When a substitutional magnesium impurity at the gallium site (Mg_Ga) in SrGaTaO₅ [C2/c] (at the allowed chemical potentials that minimize its formation energy) is calculated with r2SCAN with HSE06 band edges, the formation energy (E_F = E_g/2) is 0.69 eV.

When a bismuth-on-niobium antisite (Bi_Nb) in Aurivillius-phase SrBi₂Nb₂O₉ [Cmc2₁] (at the allowed chemical potentials that minimize its formation energy) is calculated with r2SCAN with HSE06 band edges, the formation energy (E_F = E_g/2) is 1.06 eV.

When a substitutional tungsten impurity at the niobium site (W_Nb) in GeNb₂O₆ [Cc] (4a site at x = 0.33, y = 0.26, z = 0.02, growth conditions giving the lowest defect formation energy) is calculated with r2SCAN with HSE06 band edges (remark: further charges may be stable), the formation energy (E_F = E_g/2) is -0.06 eV.

When a substitutional chlorine impurity at the oxygen site (Cl_O) in ilmenite-type CaSnO₃ (at the allowed chemical potentials that minimize its formation energy) is calculated with r2SCAN with HSE06 band edges (remark: further charges may be stable), the formation energy (E_F = E_g/2) is 1.18 eV.

We ran r2SCAN with HSE06 band edges on a calcium interstitial (Caᵢ) in alpha-CaAlF₅ (at the allowed chemical potentials that minimize its formation energy) (remark: further charges may be stable) and found that its formation energy (E_F = E_g/2) is -0.41 eV.

When a substitutional chromium impurity at the indium site (Cr_In) in In₂(CN₂)₃ [R-3c] (in equilibrium with the host's decomposition products) is calculated with r2SCAN with HSE06 band edges (remark: further charges may be stable), the formation energy (E_F = E_g/2) is 0.57 eV.

We ran r2SCAN with HSE06 band edges on interstitial Sn in Ba4Sn3O10 [I4/mmm] (in the growth that favours it most) (remark: further charges may be stable) and found that its formation energy (E_F = E_g/2) is 1.88 eV.

We ran r2SCAN with HSE06 band edges on a substitutional indium impurity at the zinc site (In_Zn) in ZnRhF₅ [C2/c] (at the allowed chemical potentials that minimize its formation energy) (remark: further charges may be stable) and found that its formation energy (E_F = E_g/2) is 0.11 eV.

We ran r2SCAN with HSE06 band edges on a boron interstitial (Bᵢ) in CsTaB₂O₆ [Pmn2₁] (at the allowed chemical potentials that minimize its formation energy) (remark: further charges may be stable) and found that its formation energy (E_F = E_g/2) is -1.03 eV.

When a substitutional manganese impurity at the bismuth site (Mn_Bi) in Ba₂Bi₂O₇ [Imma] (4b lattice site, (x, y, z) = (0, 0, 0.5), host decomposition phases as chemical reservoirs) is calculated with r2SCAN with HSE06 band edges (remark: further charges may be stable), the formation energy (E_F = E_g/2) is 2.02 eV.

We ran r2SCAN with HSE06 band edges on a substitutional gadolinium impurity at the zinc site (Gd_Zn) in ZnSnAsP [I2₁2₁2₁] (at the allowed chemical potentials that minimize its formation energy) and found that its formation energy (E_F = E_g/2) is 2.09 eV.

When a substitutional magnesium impurity at the scandium site (Mg_Sc) in Sc₄In₂O₉ [P-3c1] (4d site at (1/3, 2/3, 0.31), at the chemical potential limit minimizing the defect formation energy) is calculated with r2SCAN with HSE06 band edges (remark: further charges may be stable), the formation energy (E_F = E_g/2) is 0.00 eV.

When interstitial Be in MgBe2Te3 [Cc] (in the growth that favours it most) is calculated with r2SCAN+rVV10 with HSE06 band edges, the formation energy (E_F = E_g/2) is 3.03 eV.

When a substitutional niobium impurity at the titanium site (Nb_Ti) in Ti₃O₃N₂ [Cmcm] (at (0, 0.14, 0.55), Wyckoff 8f, μ_i from equilibrium with the crystal's decomposition phases) is calculated with r2SCAN with HSE06 band edges (remark: further charges may be stable), the formation energy (E_F = E_g/2) is -0.49 eV.

When La on W's site in La2W2O9 [P-1] (site 2i at 0.34 0.35 0.8, in the growth that favours it most) is calculated with r2SCAN with HSE06 band edges, the formation energy (E_F = E_g/2) is 4.13 eV.

When a substitutional chlorine impurity at the oxygen site (Cl_O) in trigonal LiNbO₃ (at the allowed chemical potentials that minimize its formation energy) is calculated with r2SCAN with HSE06 band edges (remark: further charges may be stable), the formation energy (E_F = E_g/2) is 0.33 eV.

When a copper interstitial (Cuᵢ) in α-TeO₂ [P4₁2₁2] (at the allowed chemical potentials that minimize its formation energy) is calculated with r2SCAN with HSE06 band edges, the formation energy (E_F = E_g/2) is 1.38 eV.

When a substitutional nickel impurity at the magnesium site (Ni_Mg) in ordered Mg₀.₅Cd₀.₅O [R3m] (at the allowed chemical potentials that minimize its formation energy) is calculated with r2SCAN with HSE06 band edges (remark: further charges may be stable), the formation energy (E_F = E_g/2) is 0.34 eV.

When a substitutional vanadium impurity at the magnesium site in Mg₂CdZnO₄ [I-42m] (at the allowed chemical potentials that minimize its formation energy) is calculated with r2SCAN with HSE06 band edges (remark: further charges may be stable), the formation energy (E_F = E_g/2) is -1.01 eV.

We ran r2SCAN with HSE06 band edges on a tin-on-strontium antisite (Sn_Sr) in SrSnO₃ [Imma] (at the allowed chemical potentials that minimize its formation energy) (remark: further charges may be stable; The perfect crystal gains by a distortion that a defect or a carrier set off in another calculation, so it is probably unstable at 0 K, and these numbers are for the undistorted form) and found that its formation energy (E_F = E_g/2) is -0.19 eV.

When a substitutional vanadium impurity at the lanthanum site in BaLa₂O₄ [Fd-3m] (at the allowed chemical potentials that minimize its formation energy) is calculated with r2SCAN with HSE06 band edges (remark: further charges may be stable), the formation energy (E_F = E_g/2) is 0.80 eV.

When a substitutional lanthanum impurity at the barium site (La_Ba) in dolomite-type BaTi(BO₃)₂ (at the allowed chemical potentials that minimize its formation energy) is calculated with r2SCAN with HSE06 band edges (remark: further charges may be stable; The perfect crystal gains by a distortion that a defect or a carrier set off in another calculation, so it is probably unstable at 0 K, and these numbers are for the undistorted form), the formation energy (E_F = E_g/2) is -0.70 eV.

We ran r2SCAN with HSE06 band edges on a substitutional antimony impurity at the tin site (Sb_Sn) in SrSnF₆ [Fm-3m] (at the allowed chemical potentials that minimize its formation energy) and found that its formation energy (E_F = E_g/2) is -0.21 eV.

When interstitial In in In6WO12 [R-3] (in the growth that favours it most) is calculated with r2SCAN with HSE06 band edges, the formation energy (E_F = E_g/2) is -0.03 eV.

We ran r2SCAN with HSE06 band edges on a substitutional antimony impurity at the germanium site (Sb_Ge) in ordered Ge₀.₂₅Si₀.₇₅O₂ [P3₂21] (at the allowed chemical potentials that minimize its formation energy) and found that its formation energy (E_F = E_g/2) is 1.93 eV.

We ran r2SCAN with HSE06 band edges on a substitutional chlorine impurity at the oxygen site (Cl_O) in BaWO₄ [P2₁/c] (4e (0.14, 0.75, 0.71), under optimal growth conditions for forming this defect) (remark: further charges may be stable) and found that its formation energy (E_F = E_g/2) is 0.35 eV.

When an antimony-on-niobium antisite (Sb_Nb) in BaNbSbO₆ [P-31c] (at the allowed chemical potentials that minimize its formation energy) is calculated with r2SCAN with HSE06 band edges (remark: Its formation energy is below zero at every Fermi level, so either the crystal takes up this defect in bulk, or a competing phase that would limit it isn't listed), the formation energy (E_F = E_g/2) is -0.49 eV.

We ran r2SCAN with HSE06 band edges on O on N's site in YSi3N5 [P212121] (site 4a at 0.18 0.7 0.7, in the growth that favours it most) and found that its formation energy (E_F = E_g/2) is 0.69 eV.

We ran r2SCAN with HSE06 band edges on a boron interstitial (Bᵢ) in γ-LiBO₂ (at the allowed chemical potentials that minimize its formation energy) (remark: further charges may be stable) and found that its formation energy (E_F = E_g/2) is 4.90 eV.

When a substitutional magnesium impurity at the scandium site (Mg_Sc) in ScInO₃ [R-3] (at the allowed chemical potentials that minimize its formation energy) is calculated with r2SCAN with HSE06 band edges, the formation energy (E_F = E_g/2) is 0.42 eV.

We ran r2SCAN with HSE06 band edges on Cu on Mg's site in Li2Mg2(SO4)3 [Pbcn] (in the growth that favours it most) and found that its formation energy (E_F = E_g/2) is 0.51 eV.

We ran r2SCAN with HSE06 band edges on a substitutional titanium impurity at the niobium site (Ti_Nb) in GaNbO₄ [C2/m] (at the allowed chemical potentials that minimize its formation energy) and found that its formation energy (E_F = E_g/2) is 0.72 eV.